compound	space group	method	result
Ni2SnTe3	P-3m1, No. 164	r²SCAN+rVV10	zz component of the Sn electric-field-gradient tensor in its principal axis system 4.23 ×10²¹ V/m²; Sn quadrupolar asymmetry parameter ηQ 0.00; zz component of the Te electric-field-gradient tensor in its principal axis system -7.01 ×10²¹ V/m²; Te quadrupolar asymmetry parameter ηQ 0.26
Au3ClCs6F2	C2/m, No. 12	r²SCAN+rVV10	zz component of the Cl electric-field-gradient tensor in its principal axis system -1.02 ×10²¹ V/m²; Cl quadrupolar asymmetry parameter ηQ 0.04; size of the Cl NMR quadrupolar coupling CQ 2.01 MHz; highest pure quadrupole resonance frequency of chlorine 1.01 MHz; zz component of the F electric-field-gradient tensor in its principal axis system 0.71 ×10²¹ V/m²; F quadrupolar asymmetry parameter ηQ 0.38